Computed values

RuIr3O8 in R-3, no. 148 (+1% (11-20) biaxial strain) was studied in PBE, where its energy relative to the unstrained structure equals 3.050 meV atom⁻¹ and its avg. in-plane stress (+ = tension) equals 5.159 GPa.
Within Stillinger-Weber (force field), Zn4TeSSe2 in P3m1 (-1% biaxial strain in the (0001) plane) is found to have an energy relative to the unstrained structure of 2.582 meV atom⁻¹ and an avg. in-plane stress (+ = tension) of -1.787 GPa.
Rb2PdTe2 in Immm, no. 71 (-1.5% (001) biaxial strain) was studied in LDA, where its energy relative to the unstrained structure equals 3.393 meV atom⁻¹ and its avg. in-plane stress (+ = tension) equals -1.051 GPa.
Within PBE, La3ScO6 in R-3, no. 148 (-1.5% (11-20) biaxial strain, out-of-plane dimension fixed) is found to have an energy relative to the unstrained structure of 6.826 meV atom⁻¹ and an avg. in-plane stress (+ = tension) of -4.324 GPa.